First-principles data

AgNb [P4/nmm], -0.5% (001) biaxial strain / r²SCAN / ε⊥ (normal to the (001) plane): 0.526 %
Ga₂Zr₃ [P4/mbm], +1.5% (001) biaxial strain / GGA-PBEsol / ε⊥ (normal to the (001) plane): -2.423 %
Sn₂AuAgNi₄ [P4/mmm], +0.75% (001) biaxial strain / GGA-PBE / ε⊥ (normal to the (001) plane): -1.349 %
rutile SnO₂ [P4₂/mnm], -2% (001) biaxial strain / GGA-PBE / ε⊥ (normal to the (001) plane): 1.476 %